Simulation summary

With r2SCAN+rVV10, we obtain for monoclinic BPO4 (P21/c) a net spin moment of 0.0 μ_B/atom.
Calculations on YRu2B2C (I4/mmm) with PBE yield a net spin moment of 0.0 μ_B/atom.
Calculations on orthorhombic Ti3Ir2B2 (Cmmm) with r2SCAN yield a net spin moment of 0.0 μ_B/atom.
With PBEsol, we obtain for Chevrel-phase NaMo6Se8 a net spin moment of 0.0 μ_B/atom.
Calculations on tetragonal VSi2 (I4/mmm) with r2SCAN yield a net spin moment of 0.0 μ_B/atom.
Calculations on trigonal Sr2GaSi3 (P3m1) with PBEsol yield a net spin moment of 0.0 μ_B/atom.
With PBEsol, we obtain for MoPt2-type WPt2 a net spin moment of 0.0 μ_B/atom.
Calculations on monoclinic CaGaSiN3 (Cc) with HSE06 yield a net spin moment of 0.0 μ_B/atom.
Calculations on LaMgZn2 (P4/mmm) with r2SCAN yield a net spin moment of 0.0 μ_B/atom.
With r2SCAN+rVV10, we obtain for monoclinic K2SnCl6 a net spin moment of 0.0 μ_B/atom.
With r2SCAN+rVV10, we obtain for rhombohedral TlTe (R-3m) a net spin moment of 0.0 μ_B/atom.
Calculations on trigonal BiClF2 (P-3m1) with r2SCAN yield a net spin moment of 0.0 μ_B/atom.
With PBE, we obtain for cubic Ru2BeAl (Fm-3m) a net spin moment of 0.0 μ_B/atom.
With r2SCAN+rVV10, we obtain for cubic Cs4Te (Pm-3m) a net spin moment of 0.0 μ_B/atom.
With HSE06, we obtain for orthorhombic KCuO (Cmcm) a net spin moment of 0.0 μ_B/atom.
With r2SCAN, we obtain for rhombohedral Lu2RuS (R-3m) a net spin moment of 0.0 μ_B/atom.